First-principles data

ZnIrBa2S6 (No. 225) by WC -> density of states within about 0.2 eV of the Fermi level 1.240 states/eV per atom
GaIrCa2O6 (No. 12), +1.5% equibiaxial strain in (010) by PBEsol -> density of states within about 0.2 eV of the Fermi level 0.545 states/eV per atom, spin polarisation near the Fermi level -34.92 %, largest spin moment on one atom 0.888 μB, energy relative to the unstrained cell 4.619 meV/atom, mean in-plane stress, positive in tension 4.580 GPa